r²SCAN gives Ca7Ba3 [C2/m] an average Bader volume per Ba atom of 46.6 Å3 and an average Bader volume per Ca atom of 50.3 Å3. r²SCAN+U shifted to the HSE06 gap gives K2SrV3F12 [C2/m] a computed excess of the optical onset over the energy gap of 0.01 eV, an energy at which direct absorption first reaches 10 per micrometre of 0.96 eV, an absorption coefficient at 589 nm from direct transitions of 0.00 per μm and an ideal solar cell efficiency η (thickness L = 0.5 μm, direct absorption) of 14.2 %.